| Crystal | Case | Theory | Remark | Hf 4f7/2 XPS peak position on a binding-energy scale zeroed at the adsorbate-free surface's vacuum level and calibrated with one measured line [eV] |
|---|---|---|---|---|
| bare m-HfO2(-111) surface | surface Hf atom (bonded to 6 O, and to O of the adsorbate; 1.3 Å below the adsorbate-free surface's top heavy atom) beside intact adsorbed MeOH, coverage 0.76 per nm² | PBEsol ΔSCF on r2SCAN+rVV10 geometries | its lab check passed, but had no case like this; its calibration, in a metal, may not carry over; less sure for a transition metal in a compound | 21.31 |